Calculated properties

| Compound | Space group | Case | Method | Remark | Result |
|---|---|---|---|---|---|
| theta-Al2O3 | C2/m | Ga on Al's site next to Hf on Al's site, charge 0, spin 1/2, on the Al site with 4 O at a mean 1.77 Å and the Al site with 6 O at a mean 1.93 Å, about C1 symmetry, nucleus: O with 2 Al at 1.77 to 1.83 Å and 1 Hf at 2.03 Å, 2.03 Å from the atom with the most spin | r²SCAN on HSE06 geometries | this charge is never the stable one | ¹⁷O quadrupolar coupling constant CQ -1.40 MHz; spin density integrated over the atom's Voronoi cell 0.068 electrons |
| rutile (titanium(IV) oxide) | - | Al atom occupying a Ti lattice site adjacent to a H interstitial, charge -1, spin 1/2, about C1 symmetry, nucleus: O with 3 Ti at 1.88 to 2.03 Å, 2.03 Å from the atom with the most spin | r²SCAN on HSE06 geometries | - | ¹⁷O quadrupolar coupling constant CQ 1.21 MHz; spin density integrated over the atom's Voronoi cell 0.010 electrons |
| monoclinic hafnium(IV) oxide | - | Rh atom occupying a Hf lattice site, charge -2, spin 1/2, about C1 symmetry, nucleus: O with 2 Hf at 1.98 Å and 1 Rh at 2.20 Å, 2.2 Å from the atom with the most spin | r²SCAN on HSE06 geometries | - | ¹⁷O quadrupolar coupling constant CQ -1.35 MHz; spin density integrated over the atom's Voronoi cell 0.099 electrons |
| wurtzite zinc monoxide | P6_3mc | Ru atom occupying a Zn lattice site, charge 0, spin 2, about Cs symmetry, nucleus: O with 4 Zn at 1.98 to 1.99 Å, 3.11 Å from the atom with the most spin | r²SCAN on HSE06 geometries | - | ¹⁷O quadrupolar coupling constant CQ -0.23 MHz; spin density integrated over the atom's Voronoi cell 0.022 electrons |
| beta-Ga2O3 | C2/m | Rh on Ga's site, charge +2, spin 1, on the Ga site with 6 O at a mean 2.00 Å, about Cs symmetry, nucleus: O with 3 Ga at 1.93 to 2.18 Å and 1 Rh at 1.94 Å, 1.94 Å from the atom with the most spin | r²SCAN on HSE06 geometries | - | ¹⁷O quadrupolar coupling constant CQ -4.00 MHz; spin density integrated over the atom's Voronoi cell 0.074 electrons |
| tetragonal germanium(IV) oxide | - | Pd atom occupying a Ge lattice site, charge -1, spin 1/2, about C2h symmetry, nucleus: O with 3 Ge at 1.84 to 1.90 Å, 4.4 Å from the atom with the most spin, mean of 2 alike | r²SCAN on HSE06 geometries | - | ¹⁷O quadrupolar coupling constant CQ 7.41 MHz; spin density integrated over the atom's Voronoi cell 0.013 electrons |
| ordered Hf0.5Zr0.5O2 | Pc | Sr atom occupying a Hf lattice site adjacent to a W atom occupying a Hf lattice site, polar orthorhombic phase, Hf and Zr in alternate (001) planes, charge -2, spin 1, about C1 symmetry, nucleus: O with 1 W at 2.07 Å, 1 Hf at 2.13 Å and 1 Zr at 2.15 Å, 2.07 Å from the atom with the most spin | PBEsol on HSE06 geometries | the sign means little, as η is near 1 | ¹⁷O quadrupolar coupling constant CQ 2.41 MHz |
| monoclinic zirconium(IV) oxide | - | Li atom occupying a Zr lattice site, charge -2, spin 1/2, about C1 symmetry, nucleus: O with 2 Zr at 2.17 to 2.23 Å and 1 Li at 2.18 Å, with the most spin | r²SCAN on HSE06 geometries | this charge is never the stable one | ¹⁷O quadrupolar coupling constant CQ -14.6 MHz; spin density integrated over the atom's Voronoi cell 0.836 electrons |